When a neutral Zn atom on Ga's site in clean GaN(11-20) surface (surface supercell of 1.14 nm²) is calculated with r2SCAN+rVV10, the mean Zn–host bond length with Zn in the top atomic layer is 1.94 Å, the mean Zn–host bond length d_avg at a site in the second atomic layer is 2.00 Å, the average Zn–host bond length for Zn in the third atomic layer is 2.02 Å, the mean length of the Zn atom's bonds to the host (in the fourth atomic layer) is 2.01 Å and the mean length of the Zn atom's bonds to the host (in the fifth atomic layer) is 2.01 Å.